First-principles data

[AM05] ZrAuZn4 (No. 191): density of states within about 0.2 eV of the Fermi energy = 0.387 states/eV per atom
[HSE] YNiCu (No. 187): density of states within about 0.2 eV of the Fermi energy = 0.502 states/eV per atom, average Fermi velocity = 5.207 10⁵ m/s
[AM05] Mo2Rh3Ag3 (No. 38): density of states within about 0.2 eV of the Fermi energy = 0.938 states/eV per atom
[r2SCAN+rVV10] SnSe (stannous selenide) (No. 156), -1.2% biaxial strain in the (0001) plane: density of states within about 0.2 eV of the Fermi energy = 0.041 states/eV per atom, strain energy = 1.591 meV/atom, average in-plane stress (tensile positive) = -0.713 GPa
[LAK] VPtGa (No. 189): density of states within about 0.2 eV of the Fermi energy = 0.697 states/eV per atom, spin polarisation in the vicinity of the Fermi level = 66.08 %, largest atomic spin magnetic moment = 1.748 Bohr magnetons
[LDA] Sc2FeAuC (No. 123), at 4 GPa: density of states within about 0.2 eV of the Fermi energy = 0.639 states/eV per atom
[WC] TaB (Cmcm), -0.8% biaxial strain in the (001) plane: density of states within about 0.2 eV of the Fermi energy = 0.206 states/eV per atom, average Fermi velocity = 6.587 10⁵ m/s
[HISS] InGaSbAs (No. 129) (remark: doubtful): density of states within about 0.2 eV of the Fermi energy = 0.331 states/eV per atom
[SCAN+rVV10] Mg2B (No. 164): density of states within about 0.2 eV of the Fermi energy = 0.292 states/eV per atom
[HISS] WPtCu (No. 129): density of states within about 0.2 eV of the Fermi energy = 0.305 states/eV per atom
[GGA-PBEsol] ordered Sn0.25Si0.75 (No. 63), -1% biaxial strain in the (001) plane: density of states within about 0.2 eV of the Fermi energy = 0.168 states/eV per atom, strain energy = 2.338 meV/atom, average in-plane stress (tensile positive) = -1.544 GPa
[BEEF-vdW] LiZrCu4 (No. 216): density of states within about 0.2 eV of the Fermi energy = 0.594 states/eV per atom
[HSE] Mn4ZnAl (No. 65): density of states within about 0.2 eV of the Fermi energy = 0.609 states/eV per atom
[HSE] Cd4Bi (No. 164), on the lattice of In4Bi: density of states within about 0.2 eV of the Fermi energy = 0.417 states/eV per atom
[r²SCAN] Nb2Ni (No. 194): density of states within about 0.2 eV of the Fermi energy = 1.256 states/eV per atom
[OFR2] Au2HgGeTe4 (I-42m), +0.5% uniaxial strain along [100]: density of states within about 0.2 eV of the Fermi energy = 0.136 states/eV per atom
[HSE12s] Ag2MgZnAs2 (P-4m2): density of states within about 0.2 eV of the Fermi energy = 0.027 states/eV per atom
[r²SCAN] TiMoSi (No. 129): density of states within about 0.2 eV of the Fermi energy = 0.623 states/eV per atom
[r²SCAN] ZrPt8 (I4/mmm): density of states within about 0.2 eV of the Fermi energy = 0.882 states/eV per atom
[MS2] LaZr2Ir2 (No. 139), on the lattice of LaTa2Ir2: density of states within about 0.2 eV of the Fermi energy = 0.650 states/eV per atom
[r²SCAN] Pd3TeS3Se2 (No. 8) (remark: doubtful: the average over energy may be far from the value at the Fermi level itself, and can even change the other way): density of states within about 0.2 eV of the Fermi energy = 0.371 states/eV per atom
[mBEEF] HfCoGe2 (No. 129): density of states within about 0.2 eV of the Fermi energy = 0.410 states/eV per atom
[vdW-DF2] Ti2N2Se (No. 164): density of states within about 0.2 eV of the Fermi energy = 0.202 states/eV per atom
[r²SCAN] CdSnPAs (No. 160): density of states within about 0.2 eV of the Fermi energy = 0.056 states/eV per atom